strained cells' levels (r2SCAN, without spin-orbit coupling) run on CaSnCl4 (C2/m) finished: deformation potential constant E_1 for electrons = 2.0 eV
strained cells' levels (r2SCAN, without spin-orbit coupling) run on rhombohedral CaHgO₂ (R-3m, no. 166), temperature: 300, bands: hse06, carriers: electrons, doping: 19 finished: deformation potential constant E_1 for electrons = 2.6 eV
strained cells' levels (r2SCAN, without spin-orbit coupling) run on tetragonal AgGa₂AsSe₂ (I-4m2, no. 119) finished: deformation potential constant E_1 for electrons = 5.8 eV
strained cells' levels (r2SCAN, without spin-orbit coupling) run on monoclinic AsSe₂ (P2₁, no. 4) finished: deformation potential constant E_1 for electrons = 2.6 eV
strained cells' levels (r2SCAN, without spin-orbit coupling) run on tetragonal ordered Cd₀.₈Zn₀.₂Te (I-4, no. 82), temperature: 900, bands: hse06, carriers: electrons, doping: 19 finished: deformation potential constant E_1 for electrons = 5.6 eV
strained cells' levels (r2SCAN, without spin-orbit coupling) run on chalcopyrite MgGeP₂ finished: deformation potential constant E_1 for electrons = 2.3 eV
strained cells' levels (r2SCAN, without spin-orbit coupling) run on orthorhombic BaAu₂SnS₄ (I222, no. 23) finished: deformation potential constant E_1 for electrons = 1.7 eV
strained cells' levels (r2SCAN, without spin-orbit coupling) run on sulvanite-type Cu₃VSe₄ finished: deformation potential constant E_1 for electrons = 1.7 eV
strained cells' levels (r2SCAN, without spin-orbit coupling) run on rhombohedral Zn₃Al₂Te₆ (R3, no. 146) finished: deformation potential constant E_1 for electrons = 2.0 eV
strained cells' levels (r2SCAN, without spin-orbit coupling) run on triclinic Sc₄Al₄O₁₁ (P1, no. 1) finished: deformation potential constant E_1 for electrons = 1.1 eV
strained cells' levels (r2SCAN, without spin-orbit coupling) run on tetragonal Ag₂GaAlS₄ (I-4, no. 82) finished: deformation potential constant E_1 for electrons = 5.5 eV
strained cells' levels (r2SCAN, without spin-orbit coupling) run on triclinic SiTeS (P-1, no. 2), temperature: 600, bands: hse06, carriers: electrons, doping: 19 finished: deformation potential constant E_1 for electrons = 0.4 eV
strained cells' levels (r2SCAN, without spin-orbit coupling) run on orthorhombic Ag₂CdGeS₄ (Pna2₁, no. 33) finished: deformation potential constant E_1 for electrons = 4.9 eV
strained cells' levels (r2SCAN, without spin-orbit coupling) run on SrCu2GeS4 (I-42m) finished: deformation potential constant E_1 for electrons = 0.8 eV
strained cells' levels (r2SCAN, without spin-orbit coupling) run on tetragonal ordered Mg₀.₅Cd₀.₅Te (P-4m2, no. 115) finished: deformation potential constant E_1 for electrons = 4.0 eV
strained cells' levels (r2SCAN, without spin-orbit coupling) run on rhombohedral RbBiS₂ (R-3m, no. 166) finished: deformation potential constant E_1 for electrons = 4.5 eV
strained cells' levels (r2SCAN, without spin-orbit coupling) run on orthorhombic BaCaSn (Pnma, no. 62) finished: deformation potential constant E_1 for electrons = 2.8 eV
strained cells' levels (r2SCAN, without spin-orbit coupling) run on HgZnS2 (R3m) finished: deformation potential constant E_1 for electrons = 5.1 eV
strained cells' levels (r2SCAN, without spin-orbit coupling) run on tetragonal Al₂GeTe (I-42d, no. 122) finished: deformation potential constant E_1 for electrons = 1.9 eV
strained cells' levels (r2SCAN, without spin-orbit coupling) run on SrGa2As2 (P2/m), temperature: 300, bands: hse06, carriers: electrons, doping: 18 finished: deformation potential constant E_1 for electrons = 3.7 eV
strained cells' levels (r2SCAN, without spin-orbit coupling) run on alpha-GeSe finished: deformation potential constant E_1 for electrons = 4.2 eV
strained cells' levels (r2SCAN, without spin-orbit coupling) run on β-InSe (P6₃/mmc, no. 194) finished: deformation potential constant E_1 for electrons = 4.0 eV
strained cells' levels (r2SCAN, without spin-orbit coupling) run on AgGaTe2 (I-42d) finished: deformation potential constant E_1 for electrons = 6.3 eV
strained cells' levels (r2SCAN, without spin-orbit coupling) run on triclinic K₂GeSe₃ (P-1, no. 2) finished: deformation potential constant E_1 for electrons = 0.6 eV